When Sc2As in #189 is calculated with PET-MAD-S 1.6 (machine-learned potential), the volume per atom is 19.7 A^3/atom.